Computed values

- orthorhombic CoMoTaTi (Imm2): DFT-r2SCAN (remark: doubtful) volume 15.3 Å³/atom
- Rh4Co2Al3Pt3 (Cmmm), 1 + 1 superlattice: DFT-PBEsol magnetic moment 0.35 μB/atom
- monoclinic Ge4SeSTe2 (Pm), 1/1 SL: LAK (remark: doubtful: the gap is so narrow that the bands may be inverted) hole mass (harmonic mean over directions) 0.280 m_e
- cubic BiRhS (P213): rSCAN (remark: doubtful: it includes the strain energy of another functional's geometry) formation energy -0.49 eV/atom